Computed values

Crystal  Space group  Method  Calculated energy band gap [eV]  experiment
Cs2KGaSb2  Ibam  G0W0 with spin-orbit coupling  1.62  -
ordered Sb2Te0.5Se2.5  Cm  G0W0 with spin-orbit coupling  0.74  -
Ag23PbTcSb7O32  C2  HSE06  0.90  -
Sr15Be(O2)16  Cm  r2SCAN0  5.99  -
CuAlTe2  I-42d  HSE06 with spin-orbit coupling  2.05  band gap = 2.06 eV
AgMgAuHfO4  Pmma  HSE06  2.65  -
SrLaAlTiO6  P4bm  r2SCAN  2.31  -
Ni8O7  P2_1/m  r2SCAN  0.00  -
PbIn15Te8S16  Cm  HSEsol  1.49  -
TiO3H4F2  P-1  HSE06  4.37  -
MgPd2Al  I4/mmm  r2SCAN  0.00  -
K4Zn2OS3  Cm  HSE06  3.60  -